First-principles data

crystal, symmetry, theory, remark, calculated excess of the optical onset over the energy gap [eV], energy at which direct absorption first reaches 10 per micrometre [eV], optical absorption coefficient for vertical transitions at a wavelength of 589 nm [per μm], theoretical maximum power conversion efficiency of a 0.5 μm thick solar cell from direct absorption [%]
Ba₃CdSb₂O₉, No. 164, r2SCAN shifted to the HSE06 gap, -, 0.64, 4.91, 0.18, 12.0
BiInSe₃, No. 36, r2SCAN shifted to the HSE06 gap+SOC, -, 0.47, 1.90, 20, 19.5
AgCo₂F₆, No. 2, r2SCAN+U shifted to the HSE06 gap, -, 0.07, 0.85, 19, 23.6
AgSCl, No. 8, r2SCAN+rVV10 shifted to the HSE06 gap, -, 0.63, 1.28, 55, 10.4
CaIr2P2, P3221, r2SCAN shifted to the HSE06 gap, -, 0.00, 0.89, 55, 24.2
Sr₂YFe₂GaO₇, No. 9, r2SCAN+U shifted to the HSE06 gap, -, 0.95, 4.59, 0.00, 5.9
SbTeCl, P3m1, r2SCAN+rVV10 shifted to the HSE06 gap, -, 0.39, 2.30, 2.7, 22.0
BeSiSb₂, No. 122, r2SCAN+rVV10 shifted to the HSE06 gap, -, 1.27, 2.44, 0.24, 6.5
Cs2Rb2BeSb2, R-3m, r2SCAN+rVV10 shifted to the HSE06 gap, -, 0.58, 2.35, 1.0, 15.2
RbKMnS3, P-1, r2SCAN+rVV10 shifted to the HSE06 gap, -, 0.11, 1.79, 1.9, 27.6
GaPaBr₆, No. 12, r2SCAN+rVV10 shifted to the HSE06 gap, -, 0.42, 3.04, 0.00, 6.8
Rb₂VPoSe₂, No. 12, r2SCAN+rVV10 shifted to the HSE06 gap, -, 0.38, 2.42, 2.0, 16.1
GaCrTi3Se8, R3m, r2SCAN shifted to the HSE06 gap, -, 0.27, 1.63, 15, 24.7
BiInS₂, No. 156, r2SCAN shifted to the HSE06 gap+SOC, -, 0.00, 1.64, 29, 31.5
NdPaN2Se, I4mm, r2SCAN shifted to the HSE06 gap, 4f levels left out, 0.19, 3.03, 0.00, 9.3
C₁₂H₁₂ClNO₂S₃, No. 2, r2SCAN+rVV10 shifted to the HSE06 gap, -, 0.24, 2.86, 0.00, 7.1
Zn₃TeS₂, No. 9, r2SCAN shifted to the HSE06 gap, -, 0.15, 3.85, 0.00, 8.5
PdIBr₄, No. 2, r2SCAN+rVV10 shifted to the HSE06 gap, -, 0.06, 2.02, 16, 30.0
beta′-As₂Te₃, No. 11, r2SCAN+rVV10 shifted to the HSE06 gap, -, 0.14, 1.02, 130, 18.6
RbSn, No. 142, r2SCAN shifted to the HSE06 gap, -, 0.25, 1.76, 38, 27.3
LiTl₃Te₂S₆, No. 12, r2SCAN shifted to the HSE06 gap+SOC, -, 0.41, 1.34, 41, 11.1
ZnBeTe₂, No. 156, r2SCAN+rVV10 shifted to the HSE06 gap, -, 0.45, 3.88, 0.00, 4.4
Ba₃Sb₄O, No. 14, r2SCAN+rVV10 shifted to the HSE06 gap, -, 0.08, 1.37, 31, 22.7
Sr₂HgNpS₅, No. 36, r2SCAN+rVV10 shifted to the HSE06 gap, -, 0.50, 3.17, 0.00, 11.9